DFT results

[r2SCAN+rVV10] adsorbate-free rutile-type SnO2(110), top Sn atom (originally bonded to 5 O) carrying 2 acac (the surface has 2 H on its O atoms), 1.29 nm^2 surface supercell (remark: a state may be metastable; sensitive to the slab's thickness): Bader charge of the Sn atom = 2.62 e, total Bader charge of the ligands = -1.29 e, outward displacement of the Sn atom = 1.03 Å, length of the Sn atom's shortest bond to the surface = 2.08 Å, number of the Sn atom's remaining bonds to the surface = 4
[r2SCAN with HSE06 band edges] rhombohedral YOF (R-3m), Zr on Y's site (remark: less sure for a partly filled d or f shell; the host's gap may be too narrow; this method missed its lab check): transition level above valence band (+1/0) = 5.52 eV, transition level below conduction band (+1/0) = 1.12 eV
[harmonic transition-state theory on r2SCAN+rVV10//rev-vdW-DF2] PH(a) → H(a) + P(a) dissociation step on the Al-terminated (001) facet of θ-CuAl2 (remark: the same calculation in rev-vdW-DF2 missed its lab check on barriers): log10 of the forward rate constant in s⁻¹ (200 °C) = 8.4, log10 of the forward rate constant in s⁻¹ (300 °C) = 9.2, log10 of the forward rate constant in s⁻¹ (400 °C) = 9.7, log10 of the backward rate constant in s⁻¹ (300 °C, per site at unit coverages) = 6.8
[r²SCAN] 3C-SiC (F-43m), interstitial N, in the lowest form on its migration path (remark: not checked against measurements): relaxation volume (charge +1, Fermi level at the valence band top) = 10.7 Å³, relaxation volume (charge +1, Fermi level at the conduction band bottom) = 10.2 Å³
[r2SCAN-D4//ωB97X-D3(BJ) (ωB97X-V for some structures)] ligand-exchange intermediate for MoBr4(g) + BH3(g) → MoHBr3(g) + BH2Br(g), spin multiplicity 3, containing both old and new bonds (remark: not checked against measurements): enthalpy at 298 K relative to the separated reactants = -76.9 kJ/mol
[transition-state theory on rev-vdW-DF2//r2SCAN+rVV10] bare (0001) face of ruthenium, reaction HfCp(NMe2)3 → Hf(C5H5)(NMe2)2* + NMe2* (HfCp(NMe2)3 = (cyclopentadienyl)tris(dimethylamido)hafnium) at a full inhibitor layer of butanoic acid (bound by nPrCOOH → C4H7O2* + ½ H2; 6.3 per nm²), less one molecule per cell,, lateral cell area 1.57 nm², under 10 Pa of gas (remark: not checked against measurements; from a constrained structure, not a true saddle; the final products' energy is unknown; with estimated vibrations): log10 of the net rate per site in s⁻¹, ignoring competing reactions (150 °C) = -74.2, log10 of the net rate per site in s⁻¹, ignoring competing reactions (250 °C) = -61.4, log10 of the net rate per site in s⁻¹, ignoring competing reactions (350 °C) = -52.6
[HSE06 ΔSCF] model 4 of a 4H-SiC slab with SiO2-covered polar surfaces, C atom (bonded to 1 C at 1.53 Å and 3 Si at 1.98 to 1.99 Å; 1.6 Å from the defect's centre; 3.2 Å into the 4H-SiC from the interface at the C face (000-1) of 4H-SiC) at a Si vacancy (charge +2; 3.9 Å into the 4H-SiC from the interface at the C face (000-1) of 4H-SiC) in a stack (remark: atoms' shifts narrowly missed their lab check; one small model of the interface; atoms move off their sites): core-level C 1s binding-energy shift (relative to the same atom without the defect) = 1.85 eV
[rev-vdW-DF2] the reaction CHC* → C2* + H* on W(110) (remark: not checked against measurements): reaction energy (each species adsorbed separately) = -0.15 eV
[optB88-vdW//rev-vdW-DF2] CH2CCH2 adsorbed on Mo/N-terminated β-Mo2N(001) (remark: the same calculation in rev-vdW-DF2 missed its lab check): adsorption energy (negative if bound) = -2.89 eV, formation energy (against CH4(g) and H2(g)) = 1.76 eV
[r²SCAN] low-density a-InGaZnO4 (ρ = 5.53 g/cm³), O atom (bonded to 1 Ga and 2 Zn at 1.83 to 1.90 Å), quenched sample no. 4, free of defects (remark: such values missed their lab check; a learned potential made the glass): quadrupole coupling C_Q of ¹⁷O = 5.38 MHz, field-gradient asymmetry η = 0.34
[CCSD(T)//ωB97X-D3(BJ)] gas-phase dissociative ionization e⁻ + SiMe2(tBu) → SiMe(tBu)⁺ + CH3 + 2 e⁻ (remark: not checked against measurements): thermochemical threshold energy at 0 K = 10.22 eV
[a collision-limit estimate on ωB97M(2)//PBE0-D3(BJ)] gas-phase reaction [InMe2(OMe)]2 → 2 InMe2(OMe) (remark: not checked against measurements): log10 of an upper bound on the high-pressure rate constant in s⁻¹ (200 °C) = -3.2, log10 of an upper bound on the high-pressure rate constant in s⁻¹ (300 °C) = 0.8, log10 of an upper bound on the high-pressure rate constant in s⁻¹ (400 °C) = 3.6
[GGA-PBEsol] rutile TiO2 with 1 Hf for Ti in 8 formula units, stress-free, space group C2/m, the ideal rutile cell's axes a ≤ b (remark: the same calculation in PBEsol on the r2SCAN+rVV10 structure missed its lab check): optical permittivity along a = 6.69, optical permittivity along b = 6.69, optical permittivity along c = 8.05
[ωB97M-V//r2SCAN+rVV10] BH3(ads) on surface-fluorinated monoclinic-phase HfO2(-111) with 18.3 F per 100 Å², molecularly adsorbed at 0.76 per nm² (remark: not checked against measurements; the surface is metastable, as it has a lower form): adsorption energy (against half a free B2H6 molecule) = 0.20 eV
[r2SCAN+rVV10//rev-vdW-DF2] AlCl3F* dissociation to AlCl2F* + Cl* on the (110) face of the γ phase of TiAl, Al-terminated (remark: this method puts whole depositions too far uphill; the slab's lower magnetic state isn't used): reaction energy (each species adsorbed separately) = -0.16 eV
[HSE] quartz (SiO2) (P3221), B–F defect pair (BSi–FO), charge -1, spin 1/2, about C1 symmetry, nucleus: O with 2 Si at 1.60 to 1.65 Å, 1.65 Å from the atom with the most spin, the lower in isotropic coupling's size of 2 such (remark: this charge is never the stable one): isotropic ¹⁷O hyperfine coupling a = -51.3 MHz, axial ¹⁷O hyperfine coupling b (A∥ = a + 2b) = -6.18 MHz, quadrupole coupling eQVzz/h of ¹⁷O = -5.63 MHz, field-gradient asymmetry η = 0.16, net spin on the atom (in its Voronoi cell) = 0.040 electrons, net s spin on the atom (in its PAW sphere) = 0.006 electrons
[HSE] Si, interstitial Ru (Ru_i), charge 0, spin 1, about Td symmetry, nucleus: Si with 4 Si at 2.35 to 2.36 Å, 4.52 Å from the atom with the most spin, mean of 12 alike: net spin on the atom (in its Voronoi cell) = 0.014 electrons, net s spin on the atom (in its PAW sphere) = 0.002 electrons, net p spin on the atom (in its PAW sphere) = 0.005 electrons
[r²SCAN] Y-doped polar orthorhombic (Pca2_1) Hf0.5Zr0.5O2 with Y on 6.25% of cation sites, compensating vacancies on 1.56% and uncompensated vacancies on 3.12% of the O sites, fully relaxed, single Hf15Zr15Y2O61 SQS (remark: not checked against measurements): mean static permittivity (at fixed strain) = 24.1, mean optical permittivity = 5.21, static permittivity along the long axis a (at fixed strain) = 20.6, static permittivity along b (at fixed strain) = 25.3, static permittivity along the polar axis c (at fixed strain) = 26.6
[a collision-limit estimate on PBE0-D3(BJ)] gas-phase reaction Si(allyl)H3 → SiH3 + allyl (remark: not checked against measurements): log10 of an upper bound on the high-pressure rate constant in s⁻¹ (200 °C) = -13.4, log10 of an upper bound on the high-pressure rate constant in s⁻¹ (300 °C) = -7.9, log10 of an upper bound on the high-pressure rate constant in s⁻¹ (400 °C) = -4.1
[GGA-PBEsol] monoclinic (P21/c) ZrO2 with Mg on 3.12% of the cation sites and compensating vacancies on 1.56% of the O sites, clamped to the polar phase's (001) plane at -1% biaxial strain, in its own lowest orientation, one quasi-random Zr31MgO63 cell (remark: not checked against measurements): mean static permittivity (at fixed strain) = 19.5, static permittivity normal to the film (at fixed strain, with its long axis along the film's normal and its twofold axis in the film's plane) = 16.6, mean optical permittivity = 5.24, lowest principal static permittivity (at fixed strain) = 16.4, middle principal static permittivity (at fixed strain) = 20.8, highest principal static permittivity (at fixed strain) = 21.4
[ωB97M-V without VV10//ωB97X-D3(BJ)] gaseous Hf(NEt2)4, name: tetrakis(diethylamido)hafnium: dipole moment = 0.57 D
[r2SCAN-D4/SMD//B3LYP-D4 with 12 explicit outer waters] dissociation C5H9NO2 ⇌ C5H8NO2⁻ + H⁺ in water, ligand, in any protonation state: L-prolinate (remark: the method's mean absolute error on like measurements is 2.0 log units): pKa at 25 °C = 8.3
[r2SCAN+rVV10 on r2SCAN geometries] magnesium interstitial in amorphous GeO2, total charge +2, sample mean over the set of cells (remark: not checked against measurements; a learned potential made the glass): barrier to migrate 10 Å from its lowest site = 1.44 eV
[ωB97M-V without VV10//ωB97X-D3(BJ)] gaseous AgCl(PMe3), name: chloro(trimethylphosphine)silver (remark: not checked against measurements): mean static electronic polarizability = 16.2 Å³
[DFT-LDA] wurtzite-type ZnO with cadmium substituted on 33.3% of the cation sites, cell relaxed to zero stress, single Zn32Cd16O48 SQS, all units switched together via the layered hexagonal phase (remark: not checked against measurements): switching barrier = 100.5 meV per formula unit, energy of the reversed state relative to the start, with the dopants left in place = 0.1 meV per formula unit, spontaneous polarization (half the charge switched along c) = 80.7 μC/cm²
[ωB97M-V/SMD//B3LYP-D4] the aqueous cleavage of the Ge-H bond of Ge(SiH3)3-H (a cluster model of SiGe) by F⁻, 3 further explicit waters, etchant at 1 mol/L, direct path with no adduct (remark: this method missed its lab check; the change with temperature is unreliable; a lower path may exist; ωB97M-V's barriers for Ge and SiGe are far above those from measured etch rates): Gibbs energy barrier at 80 °C (largest rise from the reactants or any minimum reached first) = 192.6 kJ/mol, log10 of the Eyring rate per bond in s⁻¹ (80 °C, 1 mol/L of etchant) = -15.6
[RPBE] cubic Al-Zr compound Al3Zr (Pm-3m), off-center Cl on the Al site (remark: not checked against measurements): formation energy relative to that of Cl's most stable site (extreme Al-rich limit, where a native defect costs no energy) = 1.25 eV, formation energy relative to that of Cl's most stable site (extreme Zr-rich limit, where a native defect costs no energy) = 0.00 eV, formation energy relative to that of Cl's most stable site (chemical potentials midway between their two extremes) = 0.51 eV
[LAK on r2SCAN geometries] amorphous In-Ga-Zn oxide (In:Ga:Zn = 5:1:6), O atom (bonded to 3 In and 1 Zn; 3.00 Å from the defect) at an O vacancy holding one H (charge -1; as H on metal; the missing O was bonded to 2 In and 2 Zn; nearest metals In at 1.6 Å, In at 1.9 Å, In at 2.5 Å, Zn at 2.5 Å and Zn at 2.8 Å) (remark: such values missed their lab check; a learned potential made the glass; it may ionize in a larger cell; metals trap two of the electrons, and in HSE06 such forms are almost never as stable as charge +1; includes a lasting rearrangement of the glass; the sign means little, as η is near 1): quadrupole coupling C_Q of ¹⁷O = 2.40 MHz
[transition-state theory on r2SCAN+rVV10] HfF4(100) slab with one more HfF4 unit, ligand transfer F* + BCl3 → Cl* + BFCl2, which hands Cl to the added Hf atom (originally bonded to 6 F), 1.52 nm^2 surface supercell (remark: this method missed its lab check on barriers; a higher saddle may lie on the way): log10 of the rate of crossing the barrier in s⁻¹ (from the gas at 1 Torr, per free site, 150 °C) = 4.5, log10 of the rate of crossing the barrier in s⁻¹ (from the gas at 1 Torr, per free site, 250 °C) = 3.8, log10 of the rate of crossing the barrier in s⁻¹ (from the gas at 1 Torr, per free site, 350 °C) = 3.3, log10 of the rate constant of crossing the barrier in s⁻¹ (from the adsorbed state, 150 °C) = 7.4, log10 of the rate constant of crossing the barrier in s⁻¹ (from the adsorbed state, 250 °C) = 8.7, log10 of the rate constant of crossing the barrier in s⁻¹ (from the adsorbed state, 350 °C) = 9.6
[scalar-relativistic ωB97M-V] two-atom system of uncharged Mn and Br in free space, zero of energy at infinitely separated atoms, lowest electronic state obtained (remark: not checked against measurements): interaction energy (2 Å apart) = -1.767 eV
[ωB97X-D3(BJ)] gaseous IrH(CO)4⁻, doublet, anion of: tetracarbonylhydridoiridium: Ir-H distance = 1.642 Å, shortest Ir-C distance (center to ligand) = 1.907 Å, longest Ir-C distance (center to ligand) = 2.189 Å, smallest C-Ir-C angle = 90 degrees, largest C-Ir-C angle = 121 degrees, smallest C-Ir-H angle = 88 degrees
[PBEsol ΔSCF on r2SCAN+rVV10 geometries] bare Ir(111), Cl atom (in AlCl2; bonded to Al) of the adsorbed product of the step AlCl3 → AlCl2* + Cl*, coverage 0.98 per nm² (remark: not checked against measurements; the product may have lower forms): core-level Cl 2p3/2 binding-energy shift (relative to Cl bonded to Al in gaseous AlCl3, after adding the adsorbate-free surface's work function) = -2.47 eV